Simulation summary

crystal & symmetry & system & theory & remark & residual resistivity of one spin channel alone (spin parallel to the starting moments) [μΩ cm] & residual resistivity of one spin channel alone (spin antiparallel to the starting moments) [μΩ cm] \\
\hline
Co$_2$Si (dicobalt silicide) & #62 & random distribution of interstitial oxygen, c = 6.2/100 per lattice site, FM starting guess, static ions, averaged over current directions & LDA + Kubo-Greenwood on PBEsol geometries & not checked against measurements; may be somewhat high, as the method gives the perfect crystal a resistivity too; unreliable and perhaps mostly an artifact, as the method gives even the perfect crystal a sizable resistivity; the host has few or slow carriers, so it may be off severalfold; any ferromagnetism of this host is weak, and may not be real & 260 & 370 \\